Computed values

crystal & symmetry & system & theory & ΔHf [eV/atom] & experiment \\
\hline
Bi2Ni5Co4S8 & C2/m & - & r²SCAN+rVV10 & -0.36 & - \\
Hg3ZnTeS3 & R3m & - & DFT-r2SCAN & -0.34 & - \\
CdCuLiGeS₄ & I4̄, tetragonal & - & HSEsol & -0.76 & - \\
Pt₃W & Cm, monoclinic & - & DFT-r2SCAN & -0.29 & - \\
ordered Sc₂Se₁.₅S₁.₅ & P2₁/m, monoclinic & - & r²SCAN+rVV10 & -2.02 & - \\
Ge2Sb & R-3m & no spin & optB86b-vdW & 0.08 & - \\
Ce₂Tl₂O₇ & Fd3̄m, cubic & - & DFT-r2SCAN & -2.23 & - \\
RhGa₃O₆ & P2₁/m, monoclinic & - & DFT-r2SCAN & -1.78 & - \\
GaAgY₂O₅ & P31m, trigonal & - & DFT-r2SCAN & -2.76 & - \\
Ga14O20S & P-1 & - & DFT-r2SCAN & -2.00 & - \\
LaCaLiTeO₆ & Pc, monoclinic & - & DFT-r2SCAN & -2.55 & - \\
Hf₂CeN₄ & Cmcm, orthorhombic & - & DFT-r2SCAN & -1.82 & - \\
corundum-type Ir₂O₃ & - & - & DFT-r2SCAN & -0.48 & - \\
Al2VO4 & Imma & - & DFT-r2SCAN & -2.83 & - \\
Be₄ReW & P6₃mc, hexagonal & - & DFT-r2SCAN & -0.40 & - \\
W₂Na₂O₇ & P2₁/c, monoclinic & - & DFT-r2SCAN & -2.29 & W2Na2O7 (Cmce): formation enthalpy -2485 kJ/mol \\
Y5Pd14 & P4/m & - & DFT-r2SCAN & -0.84 & - \\
Al₇Ge₃₃ & P3̄, trigonal & - & DFT-r2SCAN & 0.05 & - \\
Mo2SiS6 & Cmm2 & - & r²SCAN+rVV10 & -0.84 & - \\
CuIrNi₆ & Cmmm, orthorhombic & - & DFT-r2SCAN & 0.02 & - \\
Al₃Rb₆H₄F₁₁ & Pmmm, orthorhombic & - & DFT-r2SCAN & -2.65 & - \\
Bi2W3O12 & C2/c & - & DFT-HSE06 & -1.85 & - \\
Mo₃In₂O₁₂ & R3̄c, rhombohedral & - & r²SCAN+rVV10 & -2.03 & - \\
TiInS₂ & R3̄m, rhombohedral & spin polarisation off & DFT-r2SCAN & -1.19 & - \\